Calculated properties

formula  symmetry  theory  calculated band gap [eV]
LiAlH<sub>4</sub>  I4<sub>1</sub>/a  HSE06@PBE  4.87